Cs₂Li₂MgZnS₄ (space group C222, #21) was studied in r2SCAN+D4 (remark: doubtful: it includes the strain energy of another functional's geometry), where its ΔE_mix vs. I-4m2 CsLiMgS₂ and I-4m2 CsLiZnS₂ equals 3.055 meV/atom.